1. aqueous-phase conversion of [MoO2(C4H4O6)(OH)(H2O)]⁻ to [MoO2(C4H3O6)(OH)(H2O)]²⁻ with release of H⁺, ligand, in any protonation state: L-tartrate: DLPNO-CCSD(T)/CBS//B3LYP-D4 plus ωB97M-V/SMD solvation with no outer waters and a literature proton hydration energy (remark: the same calculation in ωB97M-V/SMD missed its lab check; the method's mean absolute error on like measurements is 4.4 log units) pKa at 25 °C 4.4
2. otherwise Cl-terminated Si(001)-(2×1), reaction H* + H* → H2(g) (recombinative desorption) at the two atoms of one dimer (Si-H and Si-H), surface cell area 2.36 nm²: RPBE//r²SCAN+rVV10 (remark: not checked against measurements) reaction energy (to the separated products) 1.88 eV, reaction energy (to the adsorbed products, before desorption) 1.90 eV, desorption energy of the gaseous product -0.03 eV
3. alpha-alumina, Al vacancy defect complexed with Ga on the Al site (Vac_Al–Ga_Al), charge -3, atom: Ga with 6 O at 1.80 to 2.18 Å, part of the defect: HSE06 ΔSCF on r²SCAN geometries (remark: such values missed their lab check, which had only other elements) core-level Ga 2p binding-energy shift (relative to Ga on Al's site at charge 0) -1.11 eV
4. amorphous InGaZnO4 (cooled at 3 K/ps), Ga atom (bonded to 5 O; 2.53 Å from the defect) at interstitial H (charge +1; as a hydroxyl; nearest metals Ga at 2.5 Å, Ga at 2.5 Å, In at 2.7 Å, In at 2.7 Å and In at 3.0 Å): LAK on r²SCAN geometries (remark: such values missed their lab check; a learned potential made the glass) quadrupole coupling C_Q of ⁷¹Ga -10.9 MHz
5. bare (001) surface of C54-TiSi2, Cl atom (bonded to Ti of the surface) of reacted SiMe3Cl (split into C3H9Si (on Si and Ti) and Cl (on Ti)), adsorbed at a surface density of 0.64 × 10¹⁴ per cm²: RPBE ΔSCF on r²SCAN+rVV10 geometries (remark: not checked against measurements; the thin slab distorts; the surface is metastable, as it has a lower form; other products may be lower) core-level Cl 2p3/2 binding-energy shift (relative to Cl bonded to Si in gaseous SiMe3Cl, after adding the adsorbate-free surface's work function) -3.43 eV
6. diamond-cubic Ge (space group Fd-3m), Ca on Ge's site, charge -2, Ca relaxed off the site, like an interstitial beside a vacancy, no free-carrier scattering, 1e20 defects/cm³: r²SCAN + T-matrix and Boltzmann transport (remark: this method missed its lab check on dopants that give free carriers) mean phonon-defect scattering rate from the force-constant change alone (0.5 THz) 0.24 ns⁻¹, mean phonon-defect scattering rate from the force-constant change alone (1 THz) 5.7 ns⁻¹, mean phonon-defect scattering rate from the force-constant change alone (1.5 THz) 140 ns⁻¹, mean phonon-defect scattering rate from the force-constant change alone (2 THz) 130 ns⁻¹, mean phonon-defect scattering rate from the force-constant change alone (3 THz) 100 ns⁻¹, mean phonon-defect scattering rate from the force-constant change alone (4 THz) 76 ns⁻¹
7. gaseous AsO(OH)2, name: dihydroxooxoarsenic: ωB97M-V//ωB97X-D3(BJ) (remark: spin-contaminated) change in the cation's energy on relaxing from the neutral's geometry -1.37 eV
8. tetragonal (P42/nmc) phase of ZrO2 doped with Y on 6.25% of cation sites, with 1.56% of the O sites vacant for charge compensation, in-plane cell vectors of the polar phase's (001) plane scaled by -1% biaxial strain, own orientation of lowest energy, one special quasi-random Zr30Y2O63 cell: DFT-LDA (remark: not checked against measurements) mean optical permittivity 5.49
9. GaP (space group F-43m), As on P's site at the intrinsic stacking fault on (111), charge 0: HSE06 on r²SCAN geometries (VASP) (remark: not checked against measurements) segregation energy (on the site nearest the fault plane, negative if bound) -0.009 eV
10. bare Pt(111) surface, Mo(CO)6 adsorbed, 1.07 nm² surface unit cell: transition-state theory on optB88-vdW//r²SCAN+rVV10 (remark: not checked against measurements; a lower, reacted state exists; its electronic state is in doubt) Arrhenius activation energy of molecular desorption (250 °C) 2.07 eV, log10 of the rate constant of molecular desorption in s⁻¹ (150 °C) -6.0, log10 of the rate constant of molecular desorption in s⁻¹ (250 °C) -1.3, log10 of the rate constant of molecular desorption in s⁻¹ (350 °C) 1.9, log10 of the rate constant of molecular desorption in s⁻¹ (450 °C) 4.2
11. unsupported (112) nanosheet comprising 8 cationic layers of t-Hf0.5Zr0.5O2 (P42/nmc), layered order with alternate Hf and Zr planes, 3.6 × 3.6 × 5.2 Å reference cell for indices, +3% biaxial lattice strain, no surface passivation: r²SCAN+rVV10 (remark: not checked against measurements; it may have no barrier to the lower form; only metastable) surface stress along the cell's 5.21 Å edge (positive if tensile) -5.77 N/m, surface stress perpendicular to the cell's 5.21 Å edge (positive if tensile) 3.14 N/m, magnitude of the shear surface stress along the cell's 5.21 Å edge 0.02 N/m
12. α-quartz silica (space group P3_221), F on the O site complexed with Al on the Si site (F_O–Al_Si), charge 0, C1 symmetry, atom: the defect's F, with 1 Si and 1 Al as neighbours: r²SCAN single-atom (Einstein) wavenumber (stiffest axis, with all other atoms held) 614 cm-1, single-atom (Einstein) wavenumber (middle axis, with all other atoms held) 304 cm-1, single-atom (Einstein) wavenumber (softest axis, with all other atoms held) 234 cm-1
13. freestanding polar orthorhombic (Pmn2_1) HfO2 (011) slab with 5 cation layers, indexed on a 3.4 × 5.1 × 3.8 Å cell, with 1 × (OH⁻ added on the positive face and H⁺ added on the negative face) per 43 Å² cell, faces named by its polarization as cut: r²SCAN+rVV10 (remark: not checked against measurements) energy of the crystal that it was cut from relative to the bulk monoclinic (P21/c) phase 109.9 meV per cation
14. the reaction cyclo[CCCHCHCHCH]* + O* → cyclo[CCCCHCHCH]* + OH* on Ir(211): RPBE//rev-vdW-DF2 (remark: the barrier may be too low, as DFT didn't follow the whole path) activation barrier from the separately adsorbed reactants 1.78 eV
15. 4H-SiC(000-1) with bilayer steps and hydrogen termination, gain peak (mostly the Si-H stretch of SiH3 bonded to Si) in the infrared difference spectrum (after less before, reacting groups only, field normal to the surface, 20 cm-1 line width) of the step SiH2(g) + H* → SiH3* (at a surface Si atom at a step's edge; with very narrow terraces), 2.6 nm² supercell: r²SCAN+rVV10 (remark: the product may have lower forms) harmonic wavenumber 2178 cm-1
16. gas-phase dissociation MeNH2⁺ → CH2NH2 + H⁺, parent molecule: methylamine: ωB97M-V//ωB97X-D3(BJ) (remark: not checked against measurements) dissociation energy at 0 K 8.43 eV